According to r2SCAN meta-GGA, Sr$_{5}$O$_{4}$Te [Cmmm, orthorhombic] has a self-trapping energy for holes of 0.04 eV and an ε$_{STH}$ − ε$_{VBM}$ of 0.58 eV.
At the HSE06 hybrid DFT level, AlMgLiS$_{3}$ [Cc, monoclinic] shows a theoretical band gap of 4.9 eV.
At the r2SCAN meta-GGA level, Dy$_{2}$Ca$_{3}$O$_{6}$ [C2/m, monoclinic] shows a bulk modulus B$_{0}$ of 105 GPa.
At the r2SCAN meta-GGA level, Y$_{3}$O$_{4}$F [Cmc2$_{1}$, orthorhombic] shows a bulk modulus B$_{0}$ of 119 GPa.
At the r2SCAN+U level, NiAlO$_{5}$As [P$\bar{1}$, triclinic] shows an E$_{form}$ of -2.0 eV per atom.
Experimentally, ZnAl2S4 (Fd-3m) has a density of 3.306 g/cm³ (spinel, X-ray density). According to r2SCAN meta-GGA, α-zinc thioaluminate has a calculated density of 3.27 g/cm³, a decomposition energy (negative if stable) of -27 meV per atom and an E$_{coh}$ of 4.13 eV per atom.
According to r2SCAN meta-GGA, IrGe(011) surface [Pnma, orthorhombic] has a surface energy σ of 1.4 J m⁻².
At the r2SCANh level, Bi8Ga14TiRuO36 [P2] shows an E$_{form}$ of -1.9 eV per atom.
At the r2SCAN+U level, Al$_{2}$NiGeO$_{6}$ [R3, rhombohedral] shows a decomposition energy (negative if stable) of 42 meV per atom.
According to HSE06 hybrid DFT, NaGdIn11Al3F24 [Cmmm] has a theoretical band gap of 3.0 eV.
According to HSE06 hybrid DFT, tetragonal CuMgHgInS4 [I-4] has a theoretical smallest direct band-gap energy E$_{g}$,dir of 1.61 eV, a theoretical band gap in the presence of spin-orbit coupling of 1.60 eV, a calculated density of 4.83 g/cm³ and a decomposition energy (negative if stable) of 11 meV per atom.
At the r2SCAN meta-GGA level, the (001) surface of BaZr2Ir3Al3 [P4/nmm] shows a work function of 2.0 eV.
According to HSE06 hybrid DFT, LiGeSeS [P2$_{1}$/c, monoclinic] has a theoretical band gap of 2.6 eV.
At the HSE06 hybrid DFT level, MoCaBa$_{2}$O$_{6}$ [I4/m, tetragonal] shows a theoretical smallest direct band-gap energy E$_{g}$,dir of 3.57 eV.
At the r2SCAN meta-GGA level, NbTaB$_{2}$(120) surface [Pmn2$_{1}$, orthorhombic] shows a work function of 4.3 eV.
At the r2SCAN meta-GGA level, Ta$_{5}$TiZrGd$_{5}$Ca$_{12}$O$_{36}$ [P$\bar{1}$, triclinic] shows a theoretical band gap of 3.5 eV.